Simulation summary

[HSE06] NaBaHgBi(110) surface (F-43m), slab thickness = 14.1 Å: E_vac − E_CBM = 2.84 eV
[r2SCAN] ZnTe (P42/mnm), (100) surface, 7.4 Å film: E_vac − E_CBM = 4.10 eV; vs lab value: ZnTe (F-43m): electron affinity = 3.5 eV (300 K)
[rVV10] MnNi2S6 (C2/m), two-dimensional (2D) nanosheet, 2 monolayers: E_vac − E_CBM = 5.76 eV
[HSE06] SrCuBiSe3 (P21/m), (010) surface, 4.1 Å film: E_vac − E_CBM = 2.92 eV
[TM] Bi2Te2Se(010) surface (P2_1/m), slab thickness = 10.8 Å (remark: doubtful: the cell's symmetry or starting geometry may have kept it from a lower structure): E_vac − E_CBM = 4.66 eV
[rMS-RPBEl] Al5P2Sb3(11-20) surface (R3m), slab thickness = 4.2 Å: E_vac − E_CBM = 3.51 eV
[r2SCAN+D3(BJ)] K2CuIrH6(11-20) surface (P-3m1), slab thickness = 8.4 Å: E_vac − E_CBM = 2.00 eV
[r2SCAN+rVV10+SOC] Li2ThBr6 (P-31m), two-dimensional (2D) nanosheet, 2 monolayers: E_vac − E_CBM = 3.39 eV
[r2SCAN] BeCN2(100) surface (I-4m2), slab thickness = 8.9 Å: E_vac − E_CBM = 1.89 eV
[N12-SX] YHSe2 (P2_1/m), two-dimensional (2D) nanosheet, 1-layer: E_vac − E_CBM = 3.69 eV
[TPSS] Mg2STe(110) surface (I-42d), slab thickness = 10.7 Å: E_vac − E_CBM = 3.11 eV
[PBEsol] cubic magnesium peroxide(110) surface, slab thickness = 5.1 Å: E_vac − E_CBM = 2.73 eV
[r2SCAN+D3(BJ)] Zr2SSe3 (Pmn2_1), two-dimensional (2D) nanosheet, 4 monolayers (remark: doubtful): E_vac − E_CBM = 5.19 eV
[SOGGA] Sr2ScO3F(100) surface (P4/nmm), slab thickness = 10.1 Å: E_vac − E_CBM = 1.29 eV
[r2SCAN+SOC] Mg2Nb2O7(110) surface (C2/m), slab thickness = 15.5 Å: E_vac − E_CBM = 3.98 eV
[r2SCAN] YTlGeBr6, slab model of the (11-20) surface, thickness: approx. 14 Å, indexing: ordered cell, substitution: Cl for outermost Br: E_vac − E_CBM = 2.94 eV
[HSE06] LiPoO2Br(001) surface (P2_1/m), slab thickness = 14.4 Å: E_vac − E_CBM = 3.67 eV
[r2SCAN+rVV10] SrPtO3(10-11) surface (R-3), slab thickness = 9.2 Å: E_vac − E_CBM = 4.76 eV
[r2SCAN+D3(BJ)-ATM] La2ScInO6(010) surface (P2_1/c), slab thickness = 5.7 Å (remark: doubtful): E_vac − E_CBM = 1.85 eV
[TM] CdSnZnO3(010) surface (P2_1/m), slab thickness = 8.8 Å: E_vac − E_CBM = 4.18 eV
[r2SCAN+D3(BJ)] MgTe (R-3m), sheet, 2 layers: E_vac − E_CBM = 2.98 eV
[PBEsol+D3(BJ)] CdGePAs(010) surface (Cc), slab thickness = 8.2 Å: E_vac − E_CBM = 4.39 eV
[PBEsol] KScO2(11-20) surface (P6_3/mmc), slab thickness = 4.8 Å: E_vac − E_CBM = 1.20 eV
[HSE12s] SrAuAs(11-20) surface (P-6m2), slab thickness = 8.8 Å (remark: doubtful: this k-mesh is coarse for a metal): E_vac − E_CBM = 3.23 eV
[HSE06] GaMoO4F (P4/nmm), (100) surface, 13.6 Å film: E_vac − E_CBM = 4.63 eV
[r2SCAN-L] ScSeS(110) surface (P-1), slab thickness = 11.5 Å: E_vac − E_CBM = 4.50 eV
[PBEsol] Cs2PbF2Cl2 (I4/mmm), (100) surface, 12.2 Å film: E_vac − E_CBM = 1.61 eV
[PBEsol] perovskite strontium hafnium sulfide(100) surface, slab thickness = 3.5 Å: E_vac − E_CBM = 4.60 eV
[r2SCAN] HgIn2PbCl4(010) surface (C2/m), slab thickness = 8.7 Å: E_vac − E_CBM = 3.09 eV
[MS0] MgBiO3(11-20) surface (R-3), slab thickness = 11.1 Å: E_vac − E_CBM = 4.48 eV
[PBEsol] Sc4C2SSe (P-6m2), (11-20) surface, 6.9 Å film: E_vac − E_CBM = 3.28 eV
[r2SCAN+rVV10] SrMn2F6(10-11) surface (P-31m), slab thickness = 3.5 Å: E_vac − E_CBM = 2.17 eV